First-principles data

| compound | case | functional | remark | result |
|---|---|---|---|---|
| CH3OH adsorbed on Rh(100) | - | r2SCAN+rVV10//rev-vdW-DF2 | the same calculation in rev-vdW-DF2 missed its lab check | adsorption energy (negative if bound) -0.83 eV; formation energy (against CH4(g), H2O(g) and H2(g)) 0.45 eV |
| AlH(CH$_3$)$_2$ adsorbed on an aluminum-terminated RuAl(100) slab precovered with 5.6 chlorine atoms per nm² | 1.07 nm² cell | rev-vdW-DF2 | this method missed its lab check on clean surfaces; the search may have missed a lower arrangement of the layer | adsorption energy (negative if bound) -2.33 eV; change in adsorption energy from the clean surface (positive if weaker) -0.33 eV |
| adsorbed NH$_3$ on Ir(111) (cyclopentadienyl precoverage 1.2 nm⁻²) | 1.61 nm² cell | RPBE//rev-vdW-DF2 | the same calculation in rev-vdW-DF2 missed its lab check on clean surfaces | adsorption energy (negative if bound) -0.46 eV |
| Ru(EtCp)2 adsorbed on Ru(0001) precovered with 7.5 CO per nm² | 1.59 nm² cell | optB88-vdW//rev-vdW-DF2 | the same calculation in rev-vdW-DF2 missed its lab check on clean surfaces | adsorption energy (negative if bound) -1.85 eV; change in adsorption energy from the clean surface (positive if weaker) -0.39 eV |
| NF$_3$/aminated m-HfO$_2$(001) (3.8 μ-NH$_2$ and 3.8 μ-OH per nm²) | coverage 0.95 per nm², intact | rev-vdW-DF2//r2SCAN+rVV10 | not checked against measurements; the surface is metastable, as it has a lower form; at best metastable, as a reacted form is lower in r2SCAN+rVV10 | adsorption energy (negative if bound) -0.22 eV |
| ZrCp(NMe2)3 adsorbed on Si(111), with one Cl on each top Si atom | coverage 0.87 per nm², intact | RPBE-D3//r2SCAN+rVV10 | not checked against measurements; the gap nearly closes, so it's sensitive to the cell and method | adsorption energy (negative if bound) -0.58 eV |